Calculated properties

compound & space group & functional & modulus of elasticity in shear [GPa] & E-modulus [GPa] \\
\hline
iridium silicide (Ir2Si) & #225 & DFT-r2SCAN & 72 & 199 \\
chalcopyrite CdSiAs2 & - & r2SCAN+rVV10 & 34 & 89 \\
cadmium zinc phosphide (CdZn7P16) & #7 & r2SCAN+rVV10 & 44 & 112 \\
PbBe2BPO7 & Pc & DFT-r2SCAN & 67 & 156 \\
Ni2IrPt2AgAu & #65 & r2SCAN+rVV10 & 72 & 193 \\
strontium platinum tin oxide (Sr3PtSn2O9) & #14 & DFT-r2SCAN & 77 & 199 \\
HfTi2C2Bi & #194 & DFT-r2SCAN & 83 & 209 \\
IrPd11Au4Sn12Sb4 & #8 & DFT-r2SCAN & 29 & 81 \\